{"compound": "a shorted capacitor of polar (Pca21) ZrO2 (001) between Ti-ended TiN(111) electrodes", "system": "8 cation planes thick, rock-salt TiN strained to fit the film, abrupt single-domain model, polarization counted from cubic fluorite, with 1/2 F added for each outermost cation at its top interface, polarized away from the top interface, at the interface that the polarization points away from", "method": "r2SCAN+rVV10", "remark": "not checked against measurements", "Zr(film)–Ti(electrode) contacts per unit interface area [per nm²]": 22.5, "minimum distance between Zr in the film and Ti in the electrode [Å]": 3.03, "mean contact distance between the film's zirconium and the electrode's titanium atoms [Å]": 3.39}
{"compound": "reaction Ru(cymene)(chd)* → Ru(cymene)* + chd* on Ru(10-15) precovered with 11.8 H per nm²", "system": "1.69 nm² cell, chd: 1,3-cyclohexadiene, cymene: p-cymene", "method": "optB88-vdW//rev-vdW-DF2", "remark": "the same calculation in rev-vdW-DF2 missed its lab check on clean surfaces' barriers; the barrier may be far too high, as the path may not begin at the reactant's lowest pose", "TS energy vs. gas-phase reactant [eV]": -2.90, "ΔΔE_TS (covered − clean, each vs. gas phase) [eV]": 2.22}
{"compound": "amorphous multicomponent oxide with In, Ga and Zn cations in a mole ratio of 4:1:1", "system": "In atom (bonded to 6 O; to 5 O without the defect; 2.56 Å from the defect) at interstitial H (charge +1; as a hydroxyl; nearest metals Zn at 2.4 Å, Zn at 2.5 Å, In at 2.6 Å, Ga at 2.6 Å and Ga at 2.8 Å)", "method": "HSE06 on r2SCAN geometries", "remark": "such values missed their lab check, which had only other elements; a learned potential made the glass", "C_Q(¹¹⁵In) [MHz]": -315}
{"compound": "reaction Cu(P(CH3)3)Cp(g) + 1/2 CH3CH2OH(g) → Cu(s) + CpH(g) + P(CH3)3(g) + 1/2 CH3CHO(g)", "method": "rev-vdW-DF2", "remark": "this method missed its lab check, putting depositions too far uphill", "electronic contribution to the reaction energy [eV]": 0.08, "reaction Gibbs energy at 200 °C with all gaseous species at partial pressures of 1 bar [eV]": -0.67, "reaction Gibbs energy at 300 °C with all gaseous species at partial pressures of 1 bar [eV]": -0.80, "reaction Gibbs energy at 400 °C with all gaseous species at partial pressures of 1 bar [eV]": -0.93}
{"compound": "polar Pca2₁ phase of ZrO2 with 6.25 cat.% Sn", "system": "uniform switching with polar-spacer interchange, (001) film, ε_biax = 0%, one quasirandom Zr30Sn2O64 cell", "method": "DFT (PBEsol)", "remark": "not checked against measurements", "ferroelectric switching energy barrier [meV per formula unit]": 38.5, "end-point energy difference of the switching path (final minus initial) at fixed dopant arrangement [meV per formula unit]": 0.0, "P_s = ΔP/2 along the c axis [μC cm⁻²]": 52.2}
{"compound": "tantalum-doped c-SrTiO3 (Pm-3m) (Ta on 6.25% of Ti sites, 1.0×10²¹ Ta atoms per cm³)", "system": "periodic array of neutral dopants, at the undoped r2SCAN lattice, site symmetry m-3m", "method": "DFT (r2SCAN)", "remark": "not checked against measurements; forms that distort the whole host were lower", "average Ta nearest-neighbor distance [Å]": 1.965, "displacement of the Ta atom from its ideal lattice site [Å]": 0.00, "average bond length of the replaced host atom before doping [Å]": 1.953}
{"compound": "V_N–O pair near the SiO2/GaN(1-100) heterointerface", "system": "at a depth of 0.5 Å in the GaN from interface 1", "method": "hybrid DFT (HSE06)", "remark": "one site in one model", "total spin moment in charge state -1 [Bohr magnetons]": 0.00, "shortest bond length of the O atom, to Si, charge state -1 [Å]": 1.668, "IAO charge on the oxygen atom (q = -1) [e]": -0.81}
{"compound": "amorphous In-Zn mixed oxide with a molar In-to-Zn ratio of 2:1", "system": "Zn atom (bonded to 4 O; 1.88 Å from the defect) at an O vacancy (charge +2; the missing O was bonded to 1 In and 3 Zn; nearest metals Zn at 1.9 Å, Zn at 2.3 Å, Zn at 2.4 Å, In at 2.5 Å and In at 3.3 Å)", "method": "DFT (r2SCAN)", "remark": "such values missed their lab check; a learned potential made the glass", "⁶⁷Zn quadrupolar coupling constant C_Q [MHz]": 22.6, "quadrupolar asymmetry": 0.52}
{"compound": "GaAs", "system": "substitutional Be on the Ga site neighboring a Ga vacancy defect, total magnetic moment 3 μB for q = -1 and 2 μB for q = -2, metastable configuration at q = -1", "method": "HISS", "remark": "the spin is unsure; the pair isn't bound at some charges; the carrier changes its orbital on the way; such barriers missed their lab check, and real ones can be far lower", "electron capture barrier from Marcus theory (initial charge state -1) [eV]": 0.93, "Marcus barrier for hole capture in charge state -2 [eV]": 0.09}
{"compound": "W at the coincidence interface of Cu(111) with two sheets of graphene", "system": "1 solute per 0.66 nm², 12:13 surface-cell coincidence, twist 16.1°, graphene strain -1.5% and -1.5%", "method": "RPBE+D4", "remark": "the same calculation in r2SCAN missed its lab check; an idealized interface, with no sites tried inside the graphene", "Rice-Wang strengthening energy η per solute atom (η < 0 for embrittlement, solute on the graphene side after separation) [eV]": 5.74}
{"compound": "bare (110)-oriented tungsten surface", "system": "C atom (bonded to 2 H and 2 C, and to W of the surface) of intact adsorbed tricarbonyl(1,3-cyclohexadiene)ruthenium, surface concentration Γ = 0.88 nm⁻²", "method": "PBEsol ΔSCF on r2SCAN+rVV10 geometries", "remark": "not checked against measurements; partly dissociated, with a bond stretched by over 18%", "core-level C 1s binding-energy shift (relative to C bonded to 2 H and 2 C in gaseous Ru(chd)(CO)3, after adding the adsorbate-free surface's work function) [eV]": -0.63}
{"compound": "the reaction ZrCpCl3* → ZrCpCl2* + Cl* on Al-terminated D023-ZrAl3(110)", "method": "RPBE//rev-vdW-DF2", "remark": "this method puts whole depositions too far uphill", "reaction energy at infinite separation of the adsorbed species [eV]": -0.65}
{"compound": "a bilayer of WSSe (S-W-Se from the bottom) on WSSe (Se-W-S from the bottom) in AbA BcB stacking", "system": "under a vertical pressure of 8 GPa, sites lettered from the bottom, anions in capitals", "method": "r2SCAN+rVV10", "remark": "not checked against measurements", "absolute Γ-point VBM position (referenced to the vacuum above) [eV]": -4.374, "VBM weight on layer 1 from the bottom [%]": 45, "VBM weight on layer 2 from the bottom [%]": 55, "E_C(K) − E_vac,top [eV]": -3.719, "projected weight of the lowest-energy conduction band state on layer 1 from the bottom [%]": 100, "projected weight of the lowest-energy conduction band state on layer 2 from the bottom [%]": 0.00}
{"compound": "wurtzite-type GaN with zinc substituted on 25% and tin on 25% of the cation sites", "system": "0 GPa, Ga24Zn12Sn12N48 quasirandom supercell, single configuration, one polar domain", "method": "r2SCAN+rVV10", "remark": "the gap is narrow, which makes responses unsure", "frozen-ion piezoelectric constant e33 [C m⁻²]": -0.82, "internal-strain part of the piezoelectric stress constant e33 [C m⁻²]": 1.85, "clamped-ion C33 [GPa]": 405}
{"compound": "amorphous In-Ga mixed oxide with a molar In-to-Ga ratio of 1:5", "system": "O atom (neighbours Ga at 1.78 Å (which has 4 O), Ga at 1.85 Å (5 O), Ga at 2.03 Å (5 O)), defect-free, melt-quenched sample 3, broadened by 1 eV, energy scale aligned to the experimental peak of ZnO", "method": "r2SCAN with a full core hole", "remark": "not checked against measurements; a learned potential made the glass", "O K-edge XAS peak cross-section (1st of 4 peaks) [Mb]": 1.07, "σ_abs at O K-edge peak 2 of 4 [Mb]": 0.86, "maximum cross-section of the 3rd of 4 peaks in the O K-edge absorption spectrum [Mb]": 0.73, "O K-edge XAS peak cross-section (peak 4 of 4) [Mb]": 0.42}
{"compound": "4H-SiC", "space_group": "P63mc", "system": "Si on C's site next to vanadium (V, which isn't a vacancy) on Si's site, 4H polytype, charge +3, Cs symmetry, local vibrational mode: the 2nd highest of 4, mostly of atoms other than the defect's Si, in a phonon gap", "method": "DFT (r2SCAN)", "squared amplitude of the normalised mass-weighted eigenvector on a C atom 1.92 Å from the defect Si, larger of 2 such values": 0.29, "fraction of the mode's kinetic energy on a nearby C atom (largest contribution among 3 such atoms)": 0.17, "mode kinetic energy fraction on the 2nd-largest contributor of 3 nearby C atoms": 0.11, "squared amplitude of the normalised mass-weighted eigenvector on a C atom 1.92 Å from the defect Si, smaller of 2 such values": 0.04, "fractional contribution of a nearby carbon atom to the kinetic energy of the mode (3rd highest of 3 such contributions)": 0.04}